Simulation summary

## LaNiRuGe2 [I-4m2]
r2SCAN meta-GGA results
elastic stiffness constant C33: 137.4 GPa
elastic stiffness constant C44: 81.09 GPa
polycrystalline Poisson's ratio ν (Hill average): 0.265
longitudinal sound speed in the polycrystalline material: 5.003 km s⁻¹
shear sound speed (polycrystalline): 2.829 km s⁻¹
Debye temperature Θ_D from the average sound velocity: 356.8 K

## SbI3 [P-31m], lattice parameters set to RuI3 values
rVV10 results
elastic stiffness constant C33: 87.61 GPa
elastic stiffness constant C44: 28.02 GPa
polycrystalline Poisson's ratio ν (Hill average): 0.348

## Xe [P63/mmc], pressurized to 1.5 GPa
rVV10 results
elastic stiffness constant C33: 27.66 GPa
elastic stiffness constant C44: 5.43 GPa
polycrystalline Poisson's ratio ν (Hill average): 0.311

## Ta3Ti4 [I4/mmm]
r2SCAN meta-GGA results
remark: doubtful: it relaxed to a cell whose proportions differ from the given one's by over 8%
elastic stiffness constant C33: 174.7 GPa
elastic stiffness constant C44: 31.41 GPa
polycrystalline Poisson's ratio ν (Hill average): 0.416
longitudinal sound speed in the polycrystalline material: 4.177 km s⁻¹
shear sound speed (polycrystalline): 1.582 km s⁻¹
Debye temperature Θ_D from the average sound velocity: 206.0 K